RuO$_{2}$ [P4$_{2}$/mnm], rutile-type structure, uniaxial tension along [110], other stresses relaxed | DFT-r2SCAN (remark: run without spin, though a magnetic state lies lower at the highest stress) | transverse strain ε_[001] under an applied tensile strain of 1% -0.4 % | transverse strain ε_[001] under an applied tensile strain of 2.5% -0.9 %
vitreous GeSe, reaction Ge-Se + HCl → Ge-Cl + H-Se of one molecule with one Ge-Se bond, at a typical Ge–Se–Ge linkage of 98°, breaking bond 2.4 Å, target Ge bonded to 4 Se, leaving Se to 2 Ge | PBE0-D3(BJ) on r2SCAN+rVV10 geometries (remark: a learned potential made the glass; the highest of 2 saddles; a higher saddle may lie on the way) | computed E$_{LUMO}$ − E$_{HOMO}$ at Γ for the TS cell 1.73 eV
the reaction Ni(Me-amd)2* → Ni(CH3NC(CH3)NCH2)(Me-amd)* + H* on Al-terminated Ni2Al3(10-11), Me-amd: N,N'-dimethylacetamidinate | RPBE//rev-vdW-DF2 (remark: this method puts whole depositions too far uphill) | surface reaction energy ΔE, each adsorbate in its own cell -0.49 eV
AlN, complex formed by a Ge-for-Al substitution and a Ti-for-Al substitution, lowest-energy configuration for each charge state | DFT-r2SCAN (remark: not checked against measurements) | minimum principal component of the elastic dipole tensor, charge state -1, Fermi level at the valence band maximum (positive for expansion) 6.6 eV | intermediate principal value of the elastic dipole tensor (positive = expansive) for charge state -1, Fermi level at the VBM 17.2 eV | highest principal component of the elastic dipole tensor, P$_{max}$ (charge state -1, Fermi level at the valence band maximum, positive for expansion of the host) 21.1 eV
solid In(C13H30N3S)(Me)2 (C13H30N3S has SMILES CC(C)(C)N=S(C)(=NC(C)(C)C)[N-]C(C)(C)C), hypothetical P21/c molecular crystal with the packing of its Al counterpart, primitive cell with Z = 8, disorder represented by an ordered model | rev-vdW-DF2 (remark: the real compound may be bridged, and far less volatile) | mean In-N bond length 2.235 Å | mean In-C bond length 2.174 Å | intermolecular d$_{min}$(N···H) 2.37 Å | smallest intermolecular H–H separation 2.03 Å | intermolecular d$_{min}$(C···H) 2.79 Å
SiCl$_{4}$ at Ni-terminated Ni$_{2}$Si(100) (δ phase, b < a < c axis convention) precovered by 3.8 SiCl per nm², simulation cell of 1.05 nm² in the surface plane | RPBE//rev-vdW-DF2 (remark: the same calculation in rev-vdW-DF2 missed its lab check on clean surfaces) | binding energy to the surface (negative if bound) 0.38 eV | change in adsorbate binding energy from the clean surface (positive = weakened, negative = strengthened) 0.29 eV
zinc-blende SiGe [F-43m], Cd on Si's site, an ordered alloy, charge -1, spin 1/2, about Cs symmetry, nucleus: Ge with 3 Si at 2.36 to 2.39 Å and 1 Cd at 2.52 Å, 4.14 Å from the atom with the most spin, mean of 2 alike | r2SCAN on HSE06 geometries (remark: sensitive to the k-mesh; the isotropic part lacks core polarization) | ⁷³Ge isotropic HF parameter a -4.64 MHz | b(⁷³Ge) (hyperfine tensor with A∥ = a + 2b) -2.03 MHz
gaseous GaMe3(NCMe), name: (acetonitrile)trimethylgallium | G0W0@ωB97X-D3(BJ)//ωB97X-D3(BJ) | binding energy of the occupied level numbered 1 from the HOMO, degenerate sets counted once 8.8 eV
β-Si3N4(0001) with 6.0 NH2 and 6.0 NH per nm², band of the antisymmetric deformation of CH3 bonded to N (mixed with the antisymmetric deformation of CH3 bonded to C; scissor of CH2 bonded to C and N; 5 modes per cell) at the reacting site before the step N-Hf(NH2)(NEtMe)2* + NH3 → N-Hf(NH2)2(NEtMe)* + HNEtMe (earlier: Hf(NEtMe)4 binds at N-H and loses NEtMe as HNEtMe, then NH3 replaces the grafted group's NEtMe with NH2, releasing HNEtMe), 1.5 nm² cell | DFT-PBEsol (remark: not checked against measurements) | per-cell infrared absorption intensity for light polarized normal to the surface 4.5 km/mol
TiB$_{2}$ [P6/mmm], Be-for-B substitution, element-rich limits at μ$_{i}$ = μ$_{i}$(pure element) or where a vacancy formation energy reaches zero, other compounds neglected | PBEsol on r2SCAN geometries (remark: not checked against measurements; may not be converged with the cell's size) | solution energy of Be under Ti-rich conditions, relative to bulk Be -0.29 eV | solution energy of Be under B-rich conditions, relative to bulk Be 1.40 eV
O-vacancy complex with 2 N in place of 2 neighboring O, near the interface between amorphous HfO$_{2}$ and the amorphous InGaZn$_{4}$O$_{7}$ beneath it, 0.6 Å into the a-InGaZn$_{4}$O$_{7}$ from interface 1 | TASK (remark: one site in one model; one charge is only metastable; the glass itself may hold the carrier; the defect moves or rebonds away from this site; a nearby site is lower; a lower state of another sort isn't counted; includes a wider rearrangement of the stack; an unsure charge correction; the same calculation in HSE06 missed its lab check) | (+6/+5) charge transition level above the VBM of amorphous InGaZn$_{4}$O$_{7}$ 2.26 eV
Pca2_1 ZrO$_{2}$ (001) slab in vacuum (6 cation layers), polar c axis, 1 × 2 in-plane cell, 2 OH⁻/H⁺ pairs (OH⁻ added to the positive face, H⁺ to the negative face), 1 substitutional Y_Zr and 1 interstitial H per 53 Å² cell, dopants at the negative face in its outermost cation layer | r2SCAN+rVV10 (remark: not checked against measurements) | mean change on doping in the bond vectors of cation layer 1, counted from the polarization's positive face 0.00 Å | mean change on doping in the bond vectors of cation layer 2, counted from the polarization's positive face 0.01 Å | mean change on doping in the bond vectors of cation layer 3, counted from the polarization's positive face 0.02 Å | mean change on doping in the bond vectors of cation layer 4, counted from the polarization's positive face 0.05 Å | mean change on doping in the bond vectors of cation layer 5, counted from the polarization's positive face 0.17 Å | mean change on doping in the bond vectors of cation layer 6, counted from the polarization's positive face 0.25 Å
V substituting for W in amorphous W$_{64}$B$_{20}$N$_{16}$, avg. over sites | PBEsol on r2SCAN geometries (remark: not checked against measurements; a learned potential made the glass; sites were chosen for an easy hop of the host's atom) | binding energy of the solute–V_W pair at neighbouring sites (positive = bound) -0.10 eV | barrier to jump into a neighbouring W vacancy 0.69 eV | activation energy offset from tungsten self-diffusion by vacancy hopping (migration energy difference minus vacancy binding energy) 0.05 eV
α-AlF$_{3}$(11$\bar{2}$0) slab, reaction Al* + 3 F* + 3 Zn(C2H5)2(g) → Al vacancy + Al(C2H5)3(g) + 3 ZnF(C2H5)(g) at a top Al atom (originally bonded to 5 F), lateral cell area of 1.39 nm² | HSE06-D3(BJ)//r2SCAN+rVV10 (remark: r2SCAN+rVV10 missed its lab check on which materials etch) | energy of the overall reaction per atom removed 6.13 eV
TiI₄ on Si(111) terminated by one H atom per surface Si atom, molecular adsorbate, areal density 0.87 nm⁻² | RPBE-D3//r2SCAN+rVV10 (remark: not checked against measurements) | ΔE$_{ads}$ (negative means binding) -0.50 eV
a-GaZnO (Ga:Zn = 1:2), O atom (bonded to 1 Ga and 2 Zn at 1.83 to 1.95 Å), defect-free, melt-quenched sample 3 | HSE06 on r2SCAN geometries (remark: such values missed their lab check; a learned potential made the glass; the sign means little, as η is near 1) | C_Q(¹⁷O) 4.60 MHz
a-InGaO (In:Ga = 1:1), O atom (bonded to 2 In and 1 Ga; 3.02 Å from the defect) at an O vacancy holding two H (charge +2; as one H on metal and a hydroxyl; the missing O was bonded to 2 In and 1 Ga; nearest metals Ga at 1.8 Å, In at 2.3 Å, In at 2.9 Å, In at 3.7 Å and Ga at 3.7 Å) | DFT-r2SCAN (remark: not checked against measurements; a learned potential made the glass; without the cell's charged background, about 0.2 eV higher per unit of positive charge; with the core hole its sign may differ) | initial-state O 1s core-level binding energy shift relative to the O average in the defect-free film -0.19 eV | initial-state ΔBE(O 1s) vs. the same atom without the defect 0.10 eV
α-In$_{2}$Se$_{3}$-type Ga$_{2}$SSe$_{2}$ QL, atomic order S-Ga-Se-Ga-Se (bottom first), top-tetrahedral reversed form strained to the lattice of the bottom-tetrahedral polar form | DFT (LDA) (remark: not checked against measurements) | electrostatic potential difference (top vacuum minus bottom vacuum) 1.502 V
a-InGaO (In:Ga = 1:2), O atom (bonded to 3 Ga; 3.16 Å from the defect) at an O vacancy with two H 3.5 and 4.1 Å away (charge 0; as two H on metals; the missing O was bonded to 1 In and 2 Ga; the metals nearest to the vacant site are Ga at 2.0 Å, In at 2.0 Å, Ga at 2.3 Å, In at 3.0 Å and In at 3.5 Å) | DFT-r2SCAN (remark: not checked against measurements; a learned potential made the glass; with the core hole its sign may differ) | initial-state O 1s core-level binding energy shift relative to the O average in the defect-free film -0.42 eV | initial-state ΔBE(O 1s) vs. the same atom without the defect -0.53 eV
wurtzite GaN [P63mc], As on N's site next to Zn on Ga's site, charge 0, spin 1/2, about Cs symmetry, nucleus: As with 3 Ga at 2.28 to 2.29 Å and 1 Zn at 2.37 Å, part of the defect and with the most spin | DFT-HSE06 (remark: the isotropic part lacks core polarization; in a test radical the isotropic part was over 25% off the all-electron value) | isotropic part of the ⁷⁵As hyperfine interaction 89.0 MHz | axial component T of the As-75 hyperfine tensor (A∥ = a$_{iso}$ + 2T) 195 MHz
TaSi$_{2}$ [P6$_{2}$22], vacancy-mediated migration of Cr, substitutional on the Ta site, paired with V_Ta | DFT-r2SCAN (remark: not checked against measurements) | solute–vacancy binding enthalpy at 0 K (positive when the pair is bound) 0.17 eV
4H-SiC, complex formed by a B-for-Si substitution and a Sc-for-Si substitution, 4H, q = 0, Si site (4 × C at 1.88–1.89 Å) | DFT-r2SCAN | Bader charge of one C atom 1.4 Å from the defect center -1.97 e | Bader charge of one C atom 2.2 Å from the defect center -2.60 e | Bader charge of one C atom 2.3 Å from the defect center -2.60 e | 2-atom average of the C net atomic charge (Bader) at 2.6 Å from the defect center -2.60 e | Bader charge of one Si atom 2.6 Å from the defect center 2.73 e | net Bader charge of one silicon atom located 2.7 Å from the center of the defect, for the lower-valued of 2 kinds of site there 2.64 e
Se-substituted GaP (F-43m, 3.12% Se occupancy on the P site, 7.7×10²⁰ cm⁻³), neutral dopants in a periodic supercell, undoped r2SCAN lattice parameters, without SOC | LAK on r2SCAN geometries (remark: not checked against measurements; the sampled k-points may miss some valleys) | ε$_{F}$ − ε$_{c}$ for the undoped host with a jellium background at matched electron concentration 0.211 eV
ruthenium deposition on Ru(0001) via successive (η6-PhEt)Ru(η4-butadiene) and O$_{2}$ thermal ALD half-cycles, doses: 10 Pa for 2 s then 100 Pa for 10 s, with 5 s purges, PhEt: ethylbenzene | a mean-field microkinetic model on RPBE//rev-vdW-DF2 (worse than guessing on published processes) (remark: this model missed its lab check; the precursor already loosens a ligand as it lands; the model has no sink for the precursor's carbon, so any that stays limits growth; self-limited growth) | net growth per cycle of ruthenium at a deposition temperature of 300 °C 1.1 atoms/nm² | net growth per cycle of ruthenium at a deposition temperature of 400 °C 0.70 atoms/nm²
amorphous In-Ga-Zn oxide (In:Ga:Zn = 2:3:1), O atom (bonded to 3 In and 1 Zn; 3.93 Å from the defect) at an O vacancy holding one H (charge +1; as H on metal; the missing O was bonded to 1 In, 1 Ga and 1 Zn; nearest metals In at 1.7 Å, Zn at 2.1 Å, Ga at 2.4 Å, In at 3.2 Å and In at 3.4 Å) | LAK on r2SCAN geometries (remark: such values missed their lab check; a learned potential made the glass; includes a lasting rearrangement of the glass) | C_Q(¹⁷O) -3.73 MHz
zeta-Nb$_{2}$O$_{5}$, Li in an interstitial position | DD-RSH-CAM (remark: a lower state may be missing; this method missed its lab check) | donor ionization energy (1+/0) 0.37 eV
an SnS-type monolayer of SnSiS2 (Si and S above, Sn and S below), relaxed from a polar start | r2SCAN+rVV10 (remark: not checked against measurements; another form is lower than the polar one) | minimum bond length d(Sn–S) for Sn in 5-fold coordination 2.58 Å | d$_{max}$(Sn–S) for 5-coordinated Sn 3.47 Å | minimum bond length d(Si–S) for Si in 3-fold coordination 2.30 Å | d$_{max}$(Si–S) for 3-coordinated Si 2.34 Å
wurtzite AlN alloyed with Ga and Y at 4.17% and 4.17% of the cation sites, respectively, stress-free, single Al$_{44}$Ga$_{2}$Y$_{2}$N$_{48}$ special quasirandom structure, collective polarization reversal through the hexagonal-BN-like intermediate | DFT (LDA) (remark: the same calculation in r2SCAN+rVV10 missed its lab check; real films switch at far lower fields) | homogeneous-switching coercive field from the path's steepest slope, forward 27.9 MV/cm | intrinsic switching field from the maximum slope of the energy path, backward 28.1 MV/cm
hafnon (HfSiO$_{4}$), Mn-for-Hf substitution, μ$_{tot}$(q = -1) = 4 μB, μ$_{tot}$(q = -2) = 5 μB | HISS + one-dimensional multiphonon theory with HSE06 coupling (remark: other routes probably dominate; depends on where the coupling is taken; such values missed their lab check badly, and real capture can be far faster) | hole capture cross-section σ$_{p}$ at 300 K via direct multiphonon emission, defect charge q = -2 before capture 4.2e-24 cm²
TaN [Fm$\bar{3}$m], mode I cleavage on (110), cleavage across an interplanar gap of 1.55 Å, exposing Ta and N atoms on each side | RPBE on rescaled r2SCAN geometries (remark: not checked against measurements; in r2SCAN the structure is unstable, or nearly so, even before it's strained) | critical stress σ$_{c}$ for rigid cleavage, estimated at the r²SCAN peak-stress opening 33.1 GPa
bixbyite Dy$_{2}$O$_{3}$, Mo in an interstitial position | r2SCAN with HSE06 band edges (remark: a lower state may be missing; less sure for a partly filled d or f shell; a charge may not be stable; the host's gap may be too narrow) | trap level E$_{t}$ − E$_{v}$ (2+/1+) 3.16 eV | trap depth E$_{c}$ − E$_{t}$ (2+/1+) 2.30 eV
N_O with an additional F near the a-SiO$_{2}$/a-InGaZnO$_{4}$ interface, model 2, 3.5 Å into the a-InGaZnO$_{4}$ from interface 1 | TASK (remark: one site in one model; one charge is only metastable; includes a wider rearrangement of the stack; an unsure charge correction; the same calculation in HSE06 missed its lab check) | (+5/+4) charge transition level above the VBM of amorphous InGaZnO$_{4}$ -1.54 eV